Calculations on La2NiAgZn (P21/m, monoclinic) with r2SCAN yield a lattice parameter a of 7.375 Å, a lattice parameter b of 4.549 Å, a length of lattice vector c of 7.593 Å, a mass density of 7.189 g/cc, an average nearest-neighbor distance of 2.674 Å and a lattice angle β of the conventional cell of 112.4 degrees. With r²SCAN+rVV10, we obtain for Pb4SnS5 (C2/m, monoclinic) a lattice parameter a of 7.239 Å, a lattice parameter b of 4.179 Å and a length of lattice vector c of 17.23 Å. With r2SCAN, we obtain for Co2Pt2Ni5 (C2/m, monoclinic) a lattice parameter a of 10.78 Å, a lattice parameter b of 3.631 Å, a length of lattice vector c of 5.724 Å, a mass density of 12.53 g/cc, an average nearest-neighbor distance of 2.479 Å and a lattice angle β of the conventional cell of 108.5 degrees. Calculations on O incorporated on the N sublattice (ON) (site 4 of 4) in Ti5Ta3N4 (P4mm, tetragonal) (substitution level 1/16) with r2SCAN yield a lattice parameter a of 3.064 Å, a length of lattice vector c of 16.09 Å, an average distance from the impurity site to the 6 nearest atoms of 2.267 Å and a relative variation of the volume per atom of 0.000 %. Calculations on Ba substituting for Sr in SrNbNO2 (P4mm) (1 in 8) with r2SCAN yield a lattice parameter a of 3.949 Å, a length of lattice vector c of 4.527 Å, an average distance from the impurity site to the 8 nearest atoms of 2.835 Å and a relative variation of the volume per atom of 0.563 %. Calculations on La6Bi3SbTe2 (C2/m) with r2SCAN yield a lattice parameter a of 20.30 Å, a lattice parameter b of 4.665 Å and a length of lattice vector c of 9.313 Å. With r2SCAN, we obtain for Zr2VGe6 (C222, orthorhombic) a lattice parameter a of 5.019 Å, a lattice parameter b of 8.792 Å, a length of lattice vector c of 6.901 Å, a mass density of 7.299 g/cc, an average nearest-neighbor distance of 2.670 Å and an average distance from Zr to its 10 nearest neighbors of 2.857 Å. With r2SCAN, we obtain for CrNbCN (R3m, rhombohedral) a lattice parameter a of 3.089 Å and a length of lattice vector c of 14.62 Å. Calculations on Cr incorporated on the Al sublattice (Cr_Al) in vanadium aluminium carbide MAX phase (25% Cr substitution) with PBEsol yield a lattice parameter a of 2.870 Å, a length of lattice vector c of 12.91 Å, an average distance from the impurity site to the 12 nearest atoms of 2.754 Å and a relative variation of the volume per atom of -2.022 %. Calculations on SnGe4O9 (C2) with r2SCAN yield a lattice parameter a of 7.382 Å, a lattice parameter b of 11.50 Å and a length of lattice vector c of 4.661 Å. With r2SCAN, we obtain for Pb incorporated on the In sublattice (PbIn) in Ti4InN (P21/m, monoclinic) (substitution level 1/4) a lattice parameter a of 4.434 Å, a lattice parameter b of 5.841 Å, a length of lattice vector c of 7.410 Å, an average distance from the impurity site to the 13 nearest atoms of 3.025 Å and a relative variation of the volume per atom of 0.577 %. With r²SCAN+D3(BJ), we obtain for BiSb3SeTe5 (Cm, monoclinic) a lattice parameter a of 20.70 Å, a lattice parameter b of 4.270 Å, a length of lattice vector c of 7.389 Å, a mass density of 6.620 g/cc, an average nearest-neighbor distance of 2.949 Å and a lattice angle β of the conventional cell of 97.28 degrees. With r2SCAN, we obtain for Zr incorporated on the Rh sublattice (ZrRh) in RhSn2 (I4/mcm, tetragonal) (substitution level 1/8) a lattice parameter a of 6.544 Å, a length of lattice vector c of 5.710 Å, an average distance from the impurity site to the 10 nearest atoms of 2.926 Å and a relative variation of the volume per atom of 3.433 %. Calculations on Sb substituting for Te in Ba2AuTe2F2 (P-4m2) (1 in 8) with r2SCAN yield a lattice parameter a of 4.630 Å, a length of lattice vector c of 8.743 Å, an average distance from the impurity site to the 2 nearest atoms of 2.588 Å and a relative variation of the volume per atom of 0.166 %. Calculations on Zr incorporated on the La sublattice (ZrLa) (4-fold site) in La5Ru2Sn (Fmmm, orthorhombic) (substitution level 1/20) with PBEsol yield a lattice parameter a of 11.13 Å, a lattice parameter b of 11.15 Å, a length of lattice vector c of 13.98 Å, an average distance from the impurity site to the 4 nearest atoms of 2.855 Å and a relative variation of the volume per atom of -0.837 %. Calculations on Ge substituting for As in Ti3As (I-4) (25% Ge) with r2SCAN yield a lattice parameter a of 10.17 Å, a length of lattice vector c of 5.086 Å, an average distance from the impurity site to the 9 nearest atoms of 2.648 Å and a relative variation of the volume per atom of 0.507 %. Calculations on Ni5Cu4 (I4/mmm, tetragonal) with r2SCAN yield a lattice parameter a of 7.459 Å and a length of lattice vector c of 3.518 Å. Calculations on Fe2Pd8Al (C2/m, monoclinic) with r2SCAN yield a lattice parameter a of 13.70 Å, a lattice parameter b of 3.977 Å, a length of lattice vector c of 6.049 Å, a mass density of 10.36 g/cc, an average nearest-neighbor distance of 2.614 Å and a lattice angle β of the conventional cell of 105.6 degrees. With r2SCAN, we obtain for Se incorporated on the B sublattice (SeB) in Hf4In2BN (P-3m1, trigonal) (substitution level 1/4) a lattice parameter a of 3.376 Å, a length of lattice vector c of 14.71 Å, an average distance from the impurity site to the 6 nearest atoms of 2.506 Å and a relative variation of the volume per atom of 1.688 %. Calculations on SnGe3Te4 (Pm) with r²SCAN+rVV10 yield a lattice parameter a of 7.363 Å, a lattice parameter b of 4.240 Å and a length of lattice vector c of 7.703 Å. With PBEsol, we obtain for Mn incorporated on the Ni sublattice (MnNi) in CuNiIrS4 (Imma, orthorhombic) (substitution level 1/4) a lattice parameter a of 6.741 Å, a lattice parameter b of 6.931 Å, a length of lattice vector c of 9.568 Å, an average distance from the impurity site to the 6 nearest atoms of 2.319 Å and a relative variation of the volume per atom of 0.284 %. With HSE06, we obtain for BaCaTe2 (P4/mmm) a lattice parameter a of 4.781 Å, a length of lattice vector c of 6.756 Å, a mass density of 4.652 g/cc, an average nearest-neighbor distance of 3.378 Å and an average distance from Ba to its 6 nearest neighbors of 3.380 Å. Calculations on GaAl5N3As3 (P1, triclinic) with r2SCAN yield a lattice parameter a of 3.343 Å, a lattice parameter b of 5.189 Å and a length of lattice vector c of 10.91 Å. Calculations on In2AlSb3 (Cmc21, orthorhombic) with PBEsol yield a lattice parameter a of 5.915 Å, a lattice parameter b of 6.073 Å and a length of lattice vector c of 17.17 Å. With r2SCAN, we obtain for Si incorporated on the Ga sublattice (SiGa) in chalcopyrite CGSe (10% Si substitution) a lattice parameter a of 5.612 Å, a length of lattice vector c of 11.14 Å, an average distance from the impurity site to the 4 nearest atoms of 2.438 Å and a relative variation of the volume per atom of 0.443 %. Calculations on K2LiAlH6 (Fm-3m, cubic) with r2SCAN yield a lattice parameter a of 7.763 Å. With r2SCAN, we obtain for AgZnGa (I4mm, tetragonal) a lattice parameter a of 3.494 Å and a length of lattice vector c of 8.039 Å. Calculations on Se incorporated on the P sublattice (SeP) in B1 scandium monophosphide (substitution level 1/27) with r2SCAN yield a lattice parameter a of 5.324 Å, an average distance from the impurity site to the 6 nearest atoms of 2.741 Å and a relative variation of the volume per atom of 0.344 %. With PBEsol, we obtain for Cd incorporated on the Au sublattice (CdAu) in AuCr4GaS8 (F-43m, cubic) (substitution level 1/4) (remark: not the ground state) a lattice parameter a of 9.967 Å, an average distance from the impurity site to the 4 nearest atoms of 2.440 Å and a relative variation of the volume per atom of 0.545 %. Calculations on Cd substituting for Mg in LiNbO3-type MgTiO3 (R3c) (1 in 8) with r2SCAN yield a lattice parameter a of 5.111 Å, a length of lattice vector c of 13.77 Å, an average distance from the impurity site to the 6 nearest atoms of 2.272 Å and a relative variation of the volume per atom of 1.849 %. With r2SCAN, we obtain for Ga2Al3As3Sb2 (Imm2, orthorhombic) a lattice parameter a of 4.155 Å, a lattice parameter b of 4.159 Å and a length of lattice vector c of 29.29 Å. With r2SCAN, we obtain for La6Ag5Al (Cmmm, orthorhombic) a lattice parameter a of 5.367 Å, a lattice parameter b of 16.17 Å, a length of lattice vector c of 7.699 Å, a mass density of 6.957 g/cc, an average nearest-neighbor distance of 3.265 Å and a smallest interatomic separation of 3.206 Å.